DFT results

[GGA-PBE] rutile iridium oxide (100) surface, slab thickness = 9.0 Å (remark: doubtful: it includes the strain energy of another functional's geometry): surface energy γ = 1.92 J m⁻²
[LDA] PdPt3 (Pm-3m), (111) surface, 11.4 Å film (remark: doubtful: it includes the strain energy of another functional's geometry): surface energy γ = 2.04 J m⁻²
[PBE+D4] AlN (Fm-3m), (110) surface, 12.9 Å film (remark: doubtful: it includes the strain energy of another functional's geometry): surface energy γ = 3.78 J m⁻²
[GGA-PBE] In2AlAs2Sb (11-20) surface (No. 156), slab thickness = 8.6 Å (remark: doubtful: it includes the strain energy of another functional's geometry): surface energy γ = 0.34 J m⁻²
[PET-OMAD-S (machine-learned potential)] sudburyite (palladium antimonide) (No. 194), (11-20)-oriented surface, slab thickness = 4.1 Å: surface energy γ = 0.73 J m⁻²
[WC] rhombohedral bismuth (11-20) surface (No. 166), slab thickness = 9.2 Å: surface energy γ = 0.45 J m⁻² [measured: Bi (phase not stated): mean surface energy 0.55 J/m² (523 K, approximate value)]
[GGA-PBEsol] ZrTi3N4 (010) surface (No. 12), slab thickness = 7.7 Å (remark: doubtful: it includes the strain energy of another functional's geometry): surface energy γ = 2.90 J m⁻²
[PET-OMAD-S (machine-learned potential)] face-centered cubic indium (110) surface, slab thickness = 9.8 Å: surface energy γ = 0.47 J m⁻² [measured: In (I4/mmm): mean surface energy 0.63 J/m² (generally measured just below the melting point)]
[GGA-PBEsol] NiAs-type lanthanum monoiodide (11-20) surface, slab thickness = 4.0 Å (remark: doubtful: it includes the strain energy of another functional's geometry): surface energy γ = 0.83 J m⁻²
[PET-OMat-S (machine-learned potential)] In3P2Sb (100) surface (No. 119), slab thickness = 10.8 Å: surface energy γ = 0.44 J m⁻²
[RPBE] Sn2SSe (Pmn21), (100) surface, 6.2 Å film (remark: doubtful: it includes the strain energy of another functional's geometry): surface energy γ = 0.22 J m⁻²
[MACE-MPA-0 (machine-learned potential)] Nb3Mo4 (001) surface (No. 12), slab thickness = 14.2 Å: surface energy γ = 2.82 J m⁻²
[PET-OMat-S (machine-learned potential)] hexagonal FeGe (P6/mmm), (10-10) surface, 11.5 Å film: surface energy γ = 1.25 J m⁻²
[AM05] PtNiGeSi (100) surface (No. 4), slab thickness = 4.9 Å (remark: doubtful: it includes the strain energy of another functional's geometry): surface energy γ = 0.94 J m⁻²
[r²SCAN] LaAlH6 (R-3m), (11-20) surface, 12.9 Å film (remark: doubtful: it includes the strain energy of another functional's geometry): surface energy γ = 0.51 J m⁻²
[GGA-PBE] Pt3Cu (110) surface (No. 47), slab thickness = 4.5 Å: surface energy γ = 1.47 J m⁻²
[PET-OMat-S (machine-learned potential)] lanthanum yttrium oxide (LaYO3) (No. 156), (11-20)-oriented surface, slab thickness = 7.6 Å: surface energy γ = 0.98 J m⁻²
[SevenNet-l3i5 (machine-learned potential)] θ-alumina (100) surface, slab thickness = 5.8 Å: surface energy γ = 0.59 J m⁻² [measured: Al2O3 (phase not stated): mean surface energy 0.9 J/m²]
[GGA-PBE] TaWMo2Si8 (010) surface (No. 35), slab thickness = 3.9 Å (remark: doubtful: it includes the strain energy of another functional's geometry): surface energy γ = 2.24 J m⁻²
[PET-OMAD-S (machine-learned potential)] PdAl2 (Fm-3m), (111) surface, 10.3 Å film: surface energy γ = 1.15 J m⁻²
[GGA-PBEsol] ilmenite NaSbO3 (R-3), (11-20) surface, 10.7 Å film: surface energy γ = 1.11 J m⁻²
[GGA-PBE] In2GaPSb2 (010) surface (No. 44), slab thickness = 13.3 Å: surface energy γ = 0.38 J m⁻²
[GGA-PBEsol] TaNb4Ru5 (C2/m), (100) surface, 6.6 Å film: surface energy γ = 2.76 J m⁻²
[GGA-PBEsol] ZnSiPAs (R3m), (11-20) surface, 3.9 Å film (remark: doubtful: it includes the strain energy of another functional's geometry): surface energy γ = 0.51 J m⁻²
[PET-OMAD-S (machine-learned potential)] Mo (Im-3m), (111) surface, 4.6 Å film: surface energy γ = 3.28 J m⁻² [measured: Mo (Im-3m): mean surface energy 1.96 J/m² (solid-vapor, at the melting point)]
[revPBE] Al2PAs (11-20) surface (No. 160), slab thickness = 13.8 Å (remark: doubtful: it includes the strain energy of another functional's geometry): surface energy γ = 0.69 J m⁻²
[r2SCAN+rVV10] CoRhAl2 (110) surface (No. 123), slab thickness = 6.2 Å (remark: doubtful: it includes the strain energy of another functional's geometry): surface energy γ = 2.44 J m⁻²
[GGA-PBE] δ-tungsten mononitride (11-20) surface (No. 187), slab thickness = 7.2 Å: surface energy γ = 1.78 J m⁻²
[rVV10] MnP-type iridium monosilicide (001) surface (No. 62), slab thickness = 12.5 Å (remark: doubtful: it includes the strain energy of another functional's geometry): surface energy γ = 2.39 J m⁻²
[r²SCAN] MgTe (Fm-3m), (001) surface, 9.0 Å film: surface energy γ = 0.31 J m⁻²
[r²SCAN] SrGeTeS6 (11-20) surface (No. 149), slab thickness = 12.7 Å (remark: doubtful: it includes the strain energy of another functional's geometry): surface energy γ = -0.56 J m⁻²
[PET-MAD-S 1.6 (machine-learned potential)] CrB-type YGe (001) surface, slab thickness = 11.9 Å: surface energy γ = 1.15 J m⁻²